First-principles data

compound, symmetry, theory, result
Ba2NiPt, "R3m, #160", r2SCAN+rVV10, interband ε2 (3 eV) 6.5; interband ε2 (5 eV) 4.3
Sc5Pt6Sn, "Immm, #71", r2SCAN, "electrons per atom (filled shells, Sc 3d) 1.8; band centre from the Fermi level (filled shells, Sc 3d) -3.10 eV; electrons per atom (filled shells, Pt 5d) 9.0; band centre from the Fermi level (filled shells, Pt 5d) -3.69 eV; electrons per atom (filled shells, Sn 5s) 1.5; band centre from the Fermi level (filled shells, Sn 5s) -7.98 eV"
HfTiB4, P6/mmm, r2SCAN, calculated band gap with spin-orbit coupling 0.00 eV
Hf5TaSi4, "P4/m, #83", r2SCAN, nearest neighbours (Si–Si) 2.43 Å; nearest neighbours (Hf–Si) 2.69 Å; nearest neighbours (Ta–Si) 2.72 Å
PbSn5Cl12, "C2/m, #12", r2SCAN+rVV10, nearest neighbours (Sn–Cl) 2.86 Å; nearest neighbours (Pb–Cl) 2.90 Å
NaP, "P2_12_12_1, #19", r2SCAN shifted to the HSE06 gap, refractive index at 589 nm (along a) 3.47; refractive index at 589 nm (along b) 3.12; refractive index at 589 nm (along c) 2.91
Mg2FeRh4Sn, "P4/mmm, #123", r2SCAN, reflectance (450 nm) 56 %; reflectance (550 nm) 54 %; reflectance (633 nm) 53 %; reflectance (650 nm) 53 %
ordered Ca4As2.5P0.5, "I-4, #82", r2SCAN+rVV10, elastic constant (C11) 104 GPa; elastic constant (C12) 24.6 GPa; elastic constant (C13) 26.1 GPa; elastic constant (C33) 99.1 GPa; elastic constant (C44) 20.2 GPa; elastic constant (C66) 23.4 GPa
Mg2B2O5, "P2_1/c, #14", r2SCAN, electron mass (along b) 0.39 m_e; electron mass (at 11° from [10−1]) 0.52 m_e; electron mass (at 7° from [101]) 0.60 m_e
YAlGe, Cmcm, r2SCAN, formation energy -0.72 eV/atom
Co3TeO6, C2/c, r2SCAN+U, formation energy -1.30 eV/atom
Ba2FeIr3O12, "R-3m, #166", r2SCAN, resistivity times mean free path along worst axis 71.6 ×10⁻¹⁶ Ω m²; spin polarisation of current -88 %